{"formula": "orthorhombic Ga₃AsSb₂", "sg": "Imm2, no. 44", "xc": "GGA-PBEsol", "unit-cell edge length a [Å]": 4.228, "cell length b [Å]": 12.67, "length of lattice vector c [Å]": 5.965, "ρ [g/cm³]": 5.484, "mean nearest-neighbor separation [Å]": 2.529, "shortest interatomic distance d_min [Å]": 2.468}
{"formula": "rhombohedral SiTiN₂", "sg": "R-3m, no. 166", "case": "Mo incorporated on the Ti sublattice (Mo_Ti), 1 out of 7", "xc": "GGA-PBE", "unit-cell edge length a [Å]": 2.777, "length of lattice vector c [Å]": 15.67, "mean distance between the dopant and its 6 nearest neighbours [Å]": 2.247, "change in average atomic volume [%]": 0.552}
{"formula": "tetragonal tungsten disilicide", "case": "Ga incorporated on the Si sublattice (Ga_Si), -0.5% equibiaxial strain parallel to (001), Ga doping level 5.56%", "xc": "GGA-PBEsol", "unit-cell edge length a [Å]": 3.188, "length of lattice vector c [Å]": 7.877, "mean distance between the dopant and its 10 nearest neighbours [Å]": 2.632, "change in average atomic volume [%]": 0.537}
{"formula": "OsSbSe", "sg": "P21/c", "xc": "GGA-PBEsol", "unit-cell edge length a [Å]": 6.382, "cell length b [Å]": 6.307, "length of lattice vector c [Å]": 6.424, "ρ [g/cm³]": 10.91, "mean nearest-neighbor separation [Å]": 2.506, "β (conventional cell) [°]": 113.0, "lab value": "density 10.89 g/cm³ (arsenopyrite type, 298 K, X-ray density)"}